{"compound": "wurtzite AlN", "space_group": "P63mc", "system": "Ca on Al's site next to Mg on Al's site, charge 0, spin 1, about Cs symmetry, nucleus: Al with 4 N at 1.83 to 1.92 Å, 1.92 Å from the atom with the most spin, mean of 2 alike", "method": "HSE06", "remark": "the ground state is unsure; the isotropic part lacks core polarization", "principal ²⁷Al hyperfine coupling of smallest magnitude [MHz]": -12.6, "intermediate-magnitude principal component of A(²⁷Al) [MHz]": -13.7, "largest-magnitude principal component of A(²⁷Al) [MHz]": -14.0}
{"compound": "α-Al₂O₃", "space_group": "R3̄c", "system": "pair made of a substitutional carbon impurity at the aluminum site and a substitutional calcium impurity at the aluminum site, charge -3, spin 1/2, about C1 symmetry, nucleus: Al with 3 O at 1.77 to 1.86 Å and 1 C at 2.04 Å, 2.04 Å from the atom with the most spin", "method": "HSE06", "remark": "the isotropic part lacks core polarization", "principal ²⁷Al hyperfine coupling of smallest magnitude [MHz]": 19.1, "intermediate-magnitude principal component of A(²⁷Al) [MHz]": 19.8, "largest-magnitude principal component of A(²⁷Al) [MHz]": 30.7}